First-principles data

Formula	Space group	Case	Functional	Remark	Maximum zone-center phonon frequency (no LO-TO splitting) [cm⁻¹]
LiHg2BSe4	I-4	-1.5% biaxial strain in the (001) plane	HSE06	without LO-TO splitting	594